Calculated properties

Ge2SeTe (Pmc21)
functional: HSE06
theoretical band-gap energy: 1.0 eV